Simulation summary

Ge9Si (Cm), Ga substituting for Ge (site 3 of 9), 1 in 27
functional: PET-OMAD-S (machine-learned potential)
substitutional energy: 0.04 eV

RbCu4S3 (P4/mmm, no. 123), substitutional K impurity at the Rb site, on 1 of 4 sublattice sites
functional: GGA-PBE
substitutional energy: 0.01 eV

ZnAlGaSe4 (I-4), Cd(Ga) center, 1-in-5 replacement
functional: r²SCAN
substitutional energy: 1.46 eV

ordered Ge0.125Sn0.875 (P-43m), P(Ge) center, 1-in-4 replacement
functional: GGA-PBE
remark: doubtful
substitutional energy: 0.24 eV

BeZnO2 (P3m1), B(Be) center, 1-in-9 replacement
functional: PET-OMat-S (machine-learned potential)
substitutional energy: 2.74 eV

antimony trisulfide (Sb2S3), Ti(Sb) center (3-fold site) in a sheet, 1-in-12 replacement
functional: AM05
remark: doubtful: it includes the strain energy of another functional's geometry
substitutional energy: -2.09 eV

InAlBAs3 (P3m1), Hg(In) center, 1-in-4 replacement
functional: GGA-PBE
substitutional energy: 0.72 eV

PbBi2SnO6 (R3), Ge substituting for Bi (site 2 of 2), 1 in 8
functional: WC
remark: doubtful: it includes the strain energy of another functional's geometry
substitutional energy: 0.65 eV

ordered In0.75Ga0.25P (P-43m), Pb(Ga) center, 1-in-4 replacement
functional: LDA
substitutional energy: 1.68 eV

HfTi2N3 (P-3m1), Cl(N) center (next to 6 Ti), 1-in-12 replacement
functional: LDA
remark: doubtful: it includes the strain energy of another functional's geometry
substitutional energy: 3.90 eV

ordered AgGa0.5Al0.5O2 (P-3m1), Sc(Al) center, 1-in-4 replacement
functional: GGA-PBE
substitutional energy: -0.95 eV

Cs5RbCl6 (P-3m1), I(Cl) center (site 3 of 3), 1-in-18 replacement
functional: GGA-PBE
remark: doubtful: it includes the strain energy of another functional's geometry
substitutional energy: 0.85 eV

Ga6AsN5 (P31m), Pb(Ga) center (site 2 of 3), 1-in-18 replacement
functional: LDA
remark: doubtful: it includes the strain energy of another functional's geometry
substitutional energy: 3.11 eV

6R-calcium disilicide, Al(Si) center (site 1 of 2), 1-in-16 replacement
functional: PET-OMAD-S (machine-learned potential)
substitutional energy: 0.32 eV

Mg3CuO4 (Pm-3m), Ga(Cu) center, 1-in-4 replacement
functional: vdW-DF-C09
remark: doubtful: it includes the strain energy of another functional's geometry
substitutional energy: -2.41 eV

Al6P2AsSb3 (Pmm2), Ru(Al) center (site 5 of 6), 1-in-24 replacement
functional: r2SCAN+D3(BJ)
remark: doubtful: it includes the strain energy of another functional's geometry
substitutional energy: 2.18 eV

ordered InAs0.5P0.5 (P3m1), Zn(In) center (next to 1 As and 3 P), 1-in-18 replacement
functional: LDA
remark: doubtful: it includes the strain energy of another functional's geometry
substitutional energy: 0.52 eV

ScSnSe2I (I-4m2), Li(Sn) center, 1-in-5 replacement
functional: vdW-DF-cx
remark: doubtful: it includes the strain energy of another functional's geometry
substitutional energy: -1.42 eV

TaMoPt4Si6 (Pm), Ga(Si) center (site 3 of 6), 1-in-12 replacement
functional: PET-OMAD-S (machine-learned potential)
substitutional energy: 0.30 eV

Mg6HgSn (P4/mmm), Ga(Sn) center, 1-in-4 replacement
functional: GGA-PBE
substitutional energy: 0.23 eV

WMoSSe3 (P3m1), I substituting for S, 1 in 4
functional: PBE+D3(BJ)
substitutional energy: 1.76 eV

Al2GeSiO7 (Cm), Sb(Si) center, 1-in-4 replacement
functional: GGA-PBEsol
substitutional energy: 6.92 eV

Ti8C5 (R-3m), B(C) center (site 2 of 3), 1-in-10 replacement
functional: GGA-PBEsol
remark: doubtful: it includes the strain energy of another functional's geometry
substitutional energy: 1.25 eV

KGaF4 (I-4m2), Zn substituting for Ga, 1 in 5
functional: r2SCAN+D3(BJ)
remark: doubtful: it includes the strain energy of another functional's geometry
substitutional energy: 4.19 eV

ordered In0.5Ga0.5Se0.75Te0.25 (P3m1), S(Se) center (site 1 of 3), 1-in-12 replacement
functional: PBE+D3(BJ)
substitutional energy: -0.26 eV

Nb2AlN3 (C2/m), S(N) center (next to 3 Al and 3 Nb), 1-in-18 replacement
functional: GGA-PBEsol
remark: doubtful
substitutional energy: 2.61 eV

ReMoS2Te2 (P3m1), Sb substituting for Te (next to 3 Re), 1 in 8
functional: optB88-vdW
remark: doubtful: it includes the strain energy of another functional's geometry
substitutional energy: -0.27 eV

α-Si3N4 (P31c), Al substituting for Si (site 2 of 2), 1 in 12
functional: SevenNet-0 (machine-learned potential)
substitutional energy: 1.11 eV

Ti2InC (P63/mmc), Mg(In) center, 1-in-8 replacement
functional: GGA-PBEsol
substitutional energy: 0.82 eV

niobium disulfide (NbS2) (P63/mmc), Bi(Nb) center, 1-in-8 replacement
functional: PET-OMat-S (machine-learned potential)
remark: doubtful: it includes the strain energy of another functional's geometry
substitutional energy: 4.64 eV

silicon carbide (SiC) (I4/mmm), B(C) center, doped at 1 in 16, biaxially strained by +2% in the (001) plane
functional: PBE+D3(BJ)
substitutional energy: 0.83 eV

ordered Ta0.25Nb0.75C (P-6m2), Sb(Nb) center (site 2 of 2), 1-in-12 replacement
functional: GGA-PBEsol
remark: doubtful
substitutional energy: 5.31 eV